Computed values

- Te-doped 3C-SiC (F-43m) with 6.25% of the Si sites substituted (3.0×10²¹ cm⁻³), periodically repeated neutral dopants, lattice constants fixed at the undoped r2SCAN values, no SOC: LAK on r²SCAN geometries (remark: not checked against measurements) mean energy of the Te s level in the conduction band (above the valence band edge) 4.07 eV, bottom of the Te s level in the conduction band (above the valence band edge) 3.68 eV, top of the Te s level in the conduction band (above the valence band edge) 4.35 eV, filling of the Te s level in the conduction band 0.0 %, share on Te of the Te s level in the conduction band 30 %